DFT results

When SrCuO2 in Cmmm is calculated with SevenNet-l3i5 (machine-learned potential), the bulk modulus is 98 GPa.

We ran HSE06+D3 on In2S2Se in R-3m, No. 166 and found that its bulk modulus is 35 GPa.

We ran hybrid DFT (HSE06) on HfCr4Al3 in P4/mmm, No. 123 (remark: doubtful: it relaxed to a cell whose proportions differ from the given one's by over 8%) and found that its bulk modulus is 85 GPa.

We ran DFT-PBEsol on Ta2Pd2AlIn in P-4m2 and found that its bulk modulus is 163 GPa.